First-principles data

formula  symmetry  system  method  remark  result
tetragonal La₂PdZnAs₂O₂  P4̄m2, No. 115  S at the As position, 1/8 substitution  HSE06 hybrid DFT  -  average DOS within approximately ±0.4 eV of the Fermi level 0.209 states/eV per atom
tetragonal IrAl₂O₆  P4₂/mnm, No. 136  -  SCAN  -  average DOS within approximately ±0.4 eV of the Fermi level 0.364 states/eV per atom
hexagonal TiCr₆P₄  P6̄m2, No. 187  As at the P position (6-fold site), x_As = 8.33%  DFT (PBEsol)  doubtful  average DOS within approximately ±0.4 eV of the Fermi level 0.939 states/eV per atom; spin polarisation of the electronic states near the Fermi level 4.34 %; net spin magnetisation per cell 3.544 μ_B; highest spin moment of any atom 1.074 μ_B
Cr2GaC  R-3m  neutral Ga-on-Cr antisite, 28-atom cell  DFT (PBEsol)  -  average DOS within approximately ±0.4 eV of the Fermi level 0.868 states/eV per atom; spin polarisation of the electronic states near the Fermi level 2.06 %; net spin magnetisation per cell 7.598 μ_B; highest spin moment of any atom 0.831 μ_B
orthorhombic BaAu₂GaAl  Cmme, No. 67  -  rMS-RPBEl  -  average DOS within approximately ±0.4 eV of the Fermi level 0.531 states/eV per atom
trigonal Mo₂Si  P3̄1m, No. 162  -  mBEEF  -  average DOS within approximately ±0.4 eV of the Fermi level 0.463 states/eV per atom
monoclinic CoNi₂Cu₅  Pm, No. 6  neutral Ni vacancy (next to 1 Co, 7 Cu and 4 Ni), 32-atom simulation cell  r2SCAN+rVV10  -  average DOS within approximately ±0.4 eV of the Fermi level 0.621 states/eV per atom; spin polarisation of the electronic states near the Fermi level -47.38 %; net spin magnetisation per cell 11.12 μ_B; highest spin moment of any atom 2.056 μ_B
cubic Fe₃Ge  Pm3̄m, No. 221  Na at the Fe position, 1/24 substitution  r2SCAN meta-GGA  -  average DOS within approximately ±0.4 eV of the Fermi level 0.532 states/eV per atom; spin polarisation of the electronic states near the Fermi level -12.11 %; net spin magnetisation per cell 61.13 μ_B; highest spin moment of any atom 2.838 μ_B
tetragonal BaPdAlSi₂  I4̄m2, No. 119  -  DFT (PBEsol)  -  average DOS within approximately ±0.4 eV of the Fermi level 0.280 states/eV per atom
φ-AgIn₂  -  Y at the In position, 1/16 substitution  HISS  -  average DOS within approximately ±0.4 eV of the Fermi level 0.325 states/eV per atom
tetragonal LaYMn₄Si₄  P4/mmm, No. 123  -  r2SCAN meta-GGA  -  average DOS within approximately ±0.4 eV of the Fermi level 0.571 states/eV per atom; spin polarisation of the electronic states near the Fermi level -30.11 %; highest spin moment of any atom 2.468 μ_B
hexagonal Nb₄InSiC₂  P6̄m2, No. 187  neutral Nb vacancy (site 2 of 2), 32-atom simulation cell  HSE06 hybrid DFT  -  average DOS within approximately ±0.4 eV of the Fermi level 0.372 states/eV per atom
tetragonal Co₂ZrSi₂  I4/mmm, No. 139  vanadium at the Zr position, 1/5 substitution  optPBE-vdW  -  average DOS within approximately ±0.4 eV of the Fermi level 0.638 states/eV per atom; spin polarisation of the electronic states near the Fermi level 5.36 %; net spin magnetisation per cell 1.321 μ_B; highest spin moment of any atom 1.292 μ_B
monoclinic TaZn₂Al₅  C2/m, No. 12  Ni at the Zn position, x_Ni = 25%  HSE06 hybrid DFT  -  average DOS within approximately ±0.4 eV of the Fermi level 0.264 states/eV per atom
rhombohedral KRuO₃  R3̄, No. 148  neutral Ru vacancy, 70-atom simulation cell  r2SCAN+SOC  doubtful: the cells may differ in a second way, such as a distortion that only some of them made, so their differences needn't come from the stated change  average DOS within approximately ±0.4 eV of the Fermi level 0.385 states/eV per atom
orthorhombic LaAuAl  Imm2, No. 44  -  TASK  -  average DOS within approximately ±0.4 eV of the Fermi level 0.460 states/eV per atom
tetragonal Hf₂NbAg  P4/mmm, No. 123  neutral Hf vacancy, 32-atom simulation cell  DFT (PBEsol)  -  average DOS within approximately ±0.4 eV of the Fermi level 1.010 states/eV per atom
HgAsP  P3m1  Sb substituting for P, 1 in 9  rVV10  -  average DOS within approximately ±0.4 eV of the Fermi level 0.086 states/eV per atom
monoclinic ordered GaAs₀.₅Sb₀.₅  C2/m, No. 12  -  DFT (PBEsol)  -  average DOS within approximately ±0.4 eV of the Fermi level 0.445 states/eV per atom
trigonal Ca₃Pd₉B₂Sn  P3̄m1, No. 164  -  HSE06 hybrid DFT  -  average DOS within approximately ±0.4 eV of the Fermi level 0.262 states/eV per atom
MnFeCo2  I-4m2  Ni substituting for Co (site 2 of 2), 10% Ni  DFT (PBEsol)  doubtful  average DOS within approximately ±0.4 eV of the Fermi level 1.183 states/eV per atom; spin polarisation of the electronic states near the Fermi level -22.71 %; net spin magnetisation per cell 6.625 μ_B; highest spin moment of any atom 2.289 μ_B
orthorhombic FeRu₄CoAl₆  Amm2, No. 38  -  r2SCAN+rVV10  not the ground state  average DOS within approximately ±0.4 eV of the Fermi level 0.449 states/eV per atom; spin polarisation of the electronic states near the Fermi level -24.40 %; highest spin moment of any atom 2.507 μ_B
monoclinic Ir₂CoZn  Cm, No. 8  Au at the Zn position, 1/9 substitution  DFT (PBEsol)  -  average DOS within approximately ±0.4 eV of the Fermi level 0.979 states/eV per atom; spin polarisation of the electronic states near the Fermi level -15.41 %; net spin magnetisation per cell 19.45 μ_B; highest spin moment of any atom 1.736 μ_B
tetragonal Pd₆AgSb  P4/mmm, No. 123  neutral O interstitial, 32-atom simulation cell  BEEF-vdW  -  average DOS within approximately ±0.4 eV of the Fermi level 0.713 states/eV per atom
Magnéli phase Ti₅O₉  -  -  AM05  -  average DOS within approximately ±0.4 eV of the Fermi level 0.546 states/eV per atom; spin polarisation of the electronic states near the Fermi level 22.18 %; highest spin moment of any atom 0.465 μ_B
orthorhombic ordered CuFeCoSn₁.₅Ge₀.₅  Pmm2, No. 25  -  DFT (PBEsol)  -  average DOS within approximately ±0.4 eV of the Fermi level 0.805 states/eV per atom; spin polarisation of the electronic states near the Fermi level -17.97 %; G_VRH 72.13 GPa; Young's modulus (Voigt–Reuss–Hill average) 184.5 GPa; highest phonon frequency at q = 0 for the cell used in the calculation 301.8 cm-1; highest spin moment of any atom 1.469 μ_B
Zr3Se2Te4  P-3m1  -  r2SCAN meta-GGA  -  average DOS within approximately ±0.4 eV of the Fermi level 0.247 states/eV per atom
rhombohedral Ca₂Pd₃Sn₂  R3m, No. 160  neutral Ca vacancy (13-fold site), 28-atom simulation cell  MS-PBEl  doubtful: the cell, or its vacuum, may be too small for this result  average DOS within approximately ±0.4 eV of the Fermi level 0.515 states/eV per atom
orthorhombic Mg₂InY₃Zn₃  Amm2, No. 38  -  r2SCAN+rVV10  -  average DOS within approximately ±0.4 eV of the Fermi level 0.578 states/eV per atom
β-NiAl  -  Mo at the Ni position, 1/16 substitution  DFT (PBEsol)  -  average DOS within approximately ±0.4 eV of the Fermi level 0.486 states/eV per atom
trigonal Nb₃WSi₂C₆  P3m1, No. 156  -  optB88-vdW  -  average DOS within approximately ±0.4 eV of the Fermi level 0.457 states/eV per atom
Ag6Al  R-3  -  r2SCAN meta-GGA  -  average DOS within approximately ±0.4 eV of the Fermi level 0.270 states/eV per atom